Calculated properties

Within transition-state theory on optB88-vdW//r2SCAN+rVV10, the reaction O-H* + Ru(EtCp)2 → O-Ru(EtCp)* + EtCpH (Ru(EtCp)2 = bis(ethylcyclopentadienyl)ruthenium) at a full inhibitor layer of benzotriazole (bound by benzotriazole + OH* → C6H4N3* + H2O; 2.1 per nm²), less one molecule per cell, on a-SiO2 with an OH site density of 4.1 sites/nm² (1.45 nm² supercell, gas pressure 10 Pa) (remark: not checked against measurements; one patch of a glass that a learned potential made; the product can fall back, so it assumes a further step that takes 1 s; the reference layer relaxed to a lower form; the slab has a lower form; with estimated vibrations) is found to have a log10 of the net turnover frequency in s⁻¹ at 150 °C, neglecting competing reactions of -11.3, a log10 of the net turnover frequency in s⁻¹ at 250 °C, neglecting competing reactions of -10.1 and a log10 of the net turnover frequency in s⁻¹ at 350 °C, neglecting competing reactions of -8.3.
The reaction Mo(NtBu)2(NMe2)2 → Mo(NtBu)2(NMe2)* + NMe2* (Mo(NtBu)2(NMe2)2 = bis(tert-butylimido)bis(dimethylamido)molybdenum) at a full inhibitor layer of butylphosphonic acid (bound by BuPO3H2 → PC4H10O3* + ½ H2; 5.6 per nm²) on bare (100) face of TiN (1.78 nm² supercell, gas pressure 10 Pa) was studied in transition-state theory on r2SCAN+rVV10 (remark: not checked against measurements; a surface atom is drawn up, over an unknown barrier; from a constrained structure, not a true saddle; its electronic state is in doubt; the final products' energy is unknown; the inhibitors move aside, over an unknown barrier; with estimated vibrations), where its log10 of the net turnover frequency in s⁻¹ at 150 °C, neglecting competing reactions equals -108.4, its log10 of the net turnover frequency in s⁻¹ at 250 °C, neglecting competing reactions equals -89.1 and its log10 of the net turnover frequency in s⁻¹ at 350 °C, neglecting competing reactions equals -75.9.
The reaction MoCp2H2 → C10H11Mo* + H* (by C-H scission; MoCp2H2 = bis(cyclopentadienyl)dihydridomolybdenum) at a full inhibitor layer of butanethiol (bound by BuSH → C4H9* + S* + ½ H2; 2.7 per nm²) on W (110), bare (1.48 nm² supercell, gas pressure 10 Pa) was studied in transition-state theory on rev-vdW-DF2//r2SCAN+rVV10 (remark: not checked against measurements; from a constrained structure, not a true saddle; the inhibitors move aside, over an unknown barrier; the top may be a constrained point on the way into the layer; with estimated vibrations), where its log10 of the net turnover frequency in s⁻¹ at 150 °C, neglecting competing reactions equals -7.5, its log10 of the net turnover frequency in s⁻¹ at 250 °C, neglecting competing reactions equals -6.3 and its log10 of the net turnover frequency in s⁻¹ at 350 °C, neglecting competing reactions equals -5.4.
Within transition-state theory on ωB97M-V//r2SCAN+rVV10, the reaction N-H* + MoO2Cl2 → N-MoO2Cl* + HCl at a full inhibitor layer of acetic acid (bound by AcOH + NH2* → C2H3O2* + NH3; 4.3 per nm²) on amorphous Si3N4 with 4.3×10¹⁴ cm⁻² NH2 and 4.3×10¹⁴ cm⁻² NH (1.16 nm² supercell, gas pressure 10 Pa) (remark: not checked against measurements; its edge-sharing tetrahedra may be unusually reactive; one patch of a glass that a learned potential made; the slab has a lower form; with estimated vibrations) is found to have a log10 of the net turnover frequency in s⁻¹ at 250 °C, neglecting competing reactions of -5.0, a log10 of the net turnover frequency in s⁻¹ at 400 °C, neglecting competing reactions of -3.9 and a log10 of the net turnover frequency in s⁻¹ at 550 °C, neglecting competing reactions of -3.2.
The reaction Mo(CO)6 → Mo(CO)5* + CO at a full inhibitor layer of methanethiol (bound by MeSH + OH* → CH3S* + H2O; 4.5 per nm²), less one molecule per cell, on a-Al2O3 with an OH site density of 7.2 sites/nm² (1.11 nm² supercell, gas pressure 10 Pa) was studied in transition-state theory on ωB97M-V//r2SCAN+rVV10 (remark: not checked against measurements; from a constrained structure, not a true saddle; one patch of a glass that a learned potential made; the slab has a lower form; with estimated vibrations), where its log10 of the net turnover frequency in s⁻¹ at 150 °C, neglecting competing reactions equals -19.9, its log10 of the net turnover frequency in s⁻¹ at 250 °C, neglecting competing reactions equals -16.1 and its log10 of the net turnover frequency in s⁻¹ at 350 °C, neglecting competing reactions equals -13.6.
The reaction MoCl5 → MoCl4* + Cl* at a full inhibitor layer of bis(dimethylamino)dimethylsilane (bound by SiMe2(NMe2)2 → SiC6H17N2* + ½ H2; 1.9 per nm²), less one molecule per cell, on Ru (0001), bare (1.57 nm² supercell, gas pressure 10 Pa) was studied in transition-state theory on optB88-vdW//r2SCAN+rVV10 (remark: not checked against measurements; the product can fall back, so it assumes a further step that takes 1 s; with estimated vibrations), where its log10 of the net turnover frequency in s⁻¹ at 250 °C, neglecting competing reactions equals 2.7, its log10 of the net turnover frequency in s⁻¹ at 400 °C, neglecting competing reactions equals 2.2 and its log10 of the net turnover frequency in s⁻¹ at 550 °C, neglecting competing reactions equals 2.0.
Within transition-state theory on optB88-vdW//r2SCAN+rVV10, the reaction RuO4 → RuO3* + O* on OH-terminated disordered RuO2 layer on Ru(0001) at 3.8 OH/nm², modelling native ruthenium oxide (1.57 nm² supercell, gas pressure 10 Pa) (remark: r2SCAN+rVV10 missed its lab check on sticking probabilities; a structure isn't fully relaxed; includes a rearrangement of the surface; its electronic state is in doubt; one patch of a glass that a learned potential made; the product can fall back, so it assumes a further step that takes 1 s; with estimated vibrations) is found to have a log10 of the net turnover frequency in s⁻¹ at 150 °C, neglecting competing reactions of -4.9, a log10 of the net turnover frequency in s⁻¹ at 250 °C, neglecting competing reactions of -4.1, a log10 of the net turnover frequency in s⁻¹ at 350 °C, neglecting competing reactions of -3.7 and a log10 of the net turnover frequency in s⁻¹ at 450 °C, neglecting competing reactions of -4.9.
The reaction Hf(NMe2)4 → C8H23HfN4* + H* (by C-H scission; Hf(NMe2)4 = tetrakis(dimethylamido)hafnium) at a full inhibitor layer of 2,2,6,6-tetramethyl-3,5-heptanedione (enol) (bound by Hthd → C11H19O2* + ½ H2; 1.3 per nm²), less one molecule per cell, on bare Cu(111) (1.48 nm² cell, gas at 10 Pa) was studied in transition-state theory on r2SCAN+rVV10 (remark: not checked against measurements; assumes that the H is carried off; with estimated vibrations), where its log10 of the net turnover frequency in s⁻¹ at 150 °C, neglecting competing reactions equals 2.0, its log10 of the net turnover frequency in s⁻¹ at 250 °C, neglecting competing reactions equals 3.2 and its log10 of the net turnover frequency in s⁻¹ at 350 °C, neglecting competing reactions equals 2.0.
Within transition-state theory on r2SCAN+rVV10, the reaction MoOCl4 → MoOCl3* + Cl* at a full inhibitor layer of 3-hexyne (bound by hexyne → C6H9* + ½ H2; 3.3 per nm²) on bare Mo(110) (1.54 nm² cell, gas at 10 Pa) (remark: not checked against measurements; a product has no bond to the surface, and might desorb; the adsorbed precursor is ionized, so this holds only at about one per cell; the product can fall back, so it assumes a further step that takes 1 s; with estimated vibrations) is found to have a log10 of the net turnover frequency in s⁻¹ at 250 °C, neglecting competing reactions of 4.2, a log10 of the net turnover frequency in s⁻¹ at 400 °C, neglecting competing reactions of 2.5 and a log10 of the net turnover frequency in s⁻¹ at 550 °C, neglecting competing reactions of -0.4.
Within transition-state theory on r2SCAN+rVV10, the reaction [C4H9N]H* + Hf(NMe2)4 → [C4H9N]Hf(NMe2)3* + HNMe2 (Hf(NMe2)4 = tetrakis(dimethylamido)hafnium) at a full inhibitor layer of butylamine (bound by BuNH2 + OH* → C4H10N* + H2O; 4.2 per nm²) on a-HfO2 with an OH site density of 6.7 sites/nm² (1.19 nm² supercell, gas pressure 10 Pa) (remark: not checked against measurements; one patch of a glass that a learned potential made; with estimated vibrations) is found to have a log10 of the net turnover frequency in s⁻¹ at 150 °C, neglecting competing reactions of -27.8, a log10 of the net turnover frequency in s⁻¹ at 250 °C, neglecting competing reactions of -24.0 and a log10 of the net turnover frequency in s⁻¹ at 350 °C, neglecting competing reactions of -21.4.
Within transition-state theory on r2SCAN+rVV10, the reaction Si-H* + aniline → Si-NHPh* + H2 on Si0.5Ge0.5(100)-(2×1), with one H on each dimer atom (1.22 nm² cell, gas at 10 Pa) (remark: this method missed its lab check on sticking probabilities; one random arrangement of the alloy) is found to have a log10 of the net turnover frequency in s⁻¹ at 150 °C, neglecting competing reactions of -14.3, a log10 of the net turnover frequency in s⁻¹ at 250 °C, neglecting competing reactions of -11.7, a log10 of the net turnover frequency in s⁻¹ at 350 °C, neglecting competing reactions of -9.9 and a log10 of the net turnover frequency in s⁻¹ at 450 °C, neglecting competing reactions of -8.5.
The reaction Ru(chd)(CO)3 → Ru(chd)(CO)2* + CO (Ru(chd)(CO)3 = tricarbonyl(1,3-cyclohexadiene)ruthenium) on amorphous Ta2O5 with 4.7 OH per nm² (1.27 nm² cell, gas at 10 Pa) was studied in transition-state theory on rev-vdW-DF2//r2SCAN+rVV10 (remark: this method missed its lab check on sticking probabilities; a lower path may exist; one patch of a glass that a learned potential made; the slab has a lower form), where its log10 of the net turnover frequency in s⁻¹ at 150 °C, neglecting competing reactions equals -10.0, its log10 of the net turnover frequency in s⁻¹ at 250 °C, neglecting competing reactions equals -8.4, its log10 of the net turnover frequency in s⁻¹ at 350 °C, neglecting competing reactions equals -7.2 and its log10 of the net turnover frequency in s⁻¹ at 450 °C, neglecting competing reactions equals -6.4.
Within transition-state theory on optB88-vdW//r2SCAN+rVV10, the reaction Ru(EtCp)2 → C14H17Ru* + H* (by C-H scission; Ru(EtCp)2 = bis(ethylcyclopentadienyl)ruthenium) at a full inhibitor layer of butylphosphonic acid (bound by BuPO3H2 + OH* → PC4H10O3* + H2O; 5.6 per nm²), less one molecule per cell, on Cu2O(100) with 5.6 bridging OH per nm² (a model of copper's native oxide) (1.43 nm² cell, gas at 10 Pa) (remark: not checked against measurements; a surface atom is drawn up, over an unknown barrier; from a constrained structure, not a true saddle; the final products' energy is unknown; the reference layer relaxed to a lower form; with estimated vibrations) is found to have a log10 of the net turnover frequency in s⁻¹ at 150 °C, neglecting competing reactions of -30.2, a log10 of the net turnover frequency in s⁻¹ at 250 °C, neglecting competing reactions of -24.5 and a log10 of the net turnover frequency in s⁻¹ at 350 °C, neglecting competing reactions of -20.6.
The reaction Zr(NMe2)4 → Zr(NMe2)3* + NMe2* (Zr(NMe2)4 = tetrakis(dimethylamido)zirconium) at a full inhibitor layer of (dimethylamino)trimethylsilane (bound by SiMe3(NMe2) + H* → SiC3H9* + C2H7N; 3.0 per nm²), less one molecule per cell, on hydroxylated m-ZrO2(-111) slab carrying 4.5 bridging OH per nm² (1.33 nm² supercell, gas pressure 10 Pa) was studied in transition-state theory on r2SCAN+rVV10 (remark: not checked against measurements; from a constrained structure, not a true saddle; other bonds change too; the product can fall back, so it assumes a further step that takes 1 s; with estimated vibrations), where its log10 of the net turnover frequency in s⁻¹ at 150 °C, neglecting competing reactions equals -5.3, its log10 of the net turnover frequency in s⁻¹ at 250 °C, neglecting competing reactions equals -6.8 and its log10 of the net turnover frequency in s⁻¹ at 350 °C, neglecting competing reactions equals -9.1.
Within transition-state theory on rev-vdW-DF2//r2SCAN+rVV10, the reaction Ru(tmm)(CO)3 → C7H5O3Ru* + H* (by C-H scission; Ru(tmm)(CO)3 = tricarbonyl(trimethylenemethane)ruthenium) at a full inhibitor layer of ethanol (bound by EtOH → C2H5O* + ½ H2; 4.2 per nm²) on Pt (111), bare (1.67 nm² supercell, gas pressure 10 Pa) (remark: not checked against measurements; assumes that the H is carried off; the reference layer relaxed to a lower form; with estimated vibrations) is found to have a log10 of the net turnover frequency in s⁻¹ at 150 °C, neglecting competing reactions of -20.4, a log10 of the net turnover frequency in s⁻¹ at 250 °C, neglecting competing reactions of -16.9 and a log10 of the net turnover frequency in s⁻¹ at 350 °C, neglecting competing reactions of -14.4.